r2SCAN+rVV10//rev-vdW-DF2 run on loss of one H atom from adsorbed CH₃CH₂CH₂CH to the surface, forming CH₃CH₂CH₂C* and H*, on Al-terminated Al₃Ti(110) (remark: the same calculation in rev-vdW-DF2 missed its lab check) finished: activation barrier from the adsorbed reactant = 0.55 eV
a collision-limit estimate on ωB97M-V//PBE0-D3(BJ) run on gas-phase reaction Cu(OiPr) → Cu + OiPr (remark: not checked against measurements) finished: log10 of an upper bound on the high-pressure rate constant in s⁻¹ (200 °C) = -12.0, log10 of an upper bound on the high-pressure rate constant in s⁻¹ (300 °C) = -7.0, log10 of an upper bound on the high-pressure rate constant in s⁻¹ (400 °C) = -3.5
RPBE at r2SCAN's lattice run on Si, substitutional Pd atom complexed with interstitial H, charge +1, Cs symmetry finished: bond length H-Si (at the defect, 64-site cell, one k-point) = 1.626 Å
DFT-LDA run on polar orthorhombic (Pca21) Hf₀.₂₅Zr₀.₇₅O₂ with Ce on 3.12% of the cation sites, stress-free, one quasi-random Zr24Hf7CeO64 cell, uniform polarization reversal through the tetragonal structure (remark: not checked against measurements) finished: switching barrier = 39.6 meV per formula unit, energy of the reversed state relative to the start, with the dopants left in place = -0.2 meV per formula unit, spontaneous polarization (half the charge switched along c) = 55.2 μC/cm²
ωB97M-V without VV10//ωB97X-D3(BJ) run on gaseous RhOI, name: iodooxorhodium (remark: not checked against measurements) finished: mean static electronic polarizability = 11.4 Å³
r2SCAN+rVV10 run on OH-covered amorphous SiO₂ (4.1 nm⁻²), etch step (*O)2Si(OH)2 + HF(g) + HF(g) → (*O)SiF(OH)2 + *OH + HF(g) (HF breaking the Si-O back bond, with a second HF as the proton's relay), at a site where one Si atom starts bonded to O at 1.60, O at 1.63, O at 1.64, O at 1.64 Å, 1.45 nm² cell (remark: one patch of a glass that a learned potential made; one site of one small amorphous model; the surface is metastable, as it has a lower form) finished: length of the new Si-F bond in the product = 1.60 Å, length of the new O-H bond in the product = 0.96 Å
rev-vdW-DF2 run on Mo(OH)Cl4 adsorbed on Si-terminated Mo3Si(110) finished: net Bader charge on the adsorbate = -1.67 e, work function change on adsorption (one adsorbate per 1.35 nm²) = 0.77 eV, highest harmonic wavenumber of the adsorbate = 3572 cm-1
LC-ωPBE-D3(BJ)/SMD//B3LYP-D4 with no outer waters run on aqueous conversion of [Fe(NO3)(OH)(H2O)4]⁺ (octahedral, sextet, ligand bound by 1 O) to [Fe(NO3)(OH)(H2O)4]⁺ (pentagonal bipyramidal, sextet, ligand bound by 2 O), ligand, in any protonation state: nitrate (remark: not checked against measurements; a structure keeps a stray imaginary mode) finished: standard Gibbs energy change at 25 °C = 2.1 kJ/mol